First-principles data

MgRb2Cl2I2(100) slab (space group #139), d_slab = 7.6 Å by HSE06 hybrid DFT → surface energy γ 0.18 J m-2
Pt6LaGe3Si (space group #187), Al incorporated on the Pt sublattice (Al_Pt) (11-fold site), 1-in-18 replacement by r2SCAN meta-GGA → electronic DOS in a window of about ±0.4 eV centered on the Fermi energy 0.375 states/eV per atom
MgCs4AsP (space group #160) by HSE06 hybrid DFT → average volume per atom 47.7 Å³/atom
TmVO4 (space group I41/a), (001) surface, 5.5 Å film by DFT (PBEsol) → E_vac − EF 6.78 eV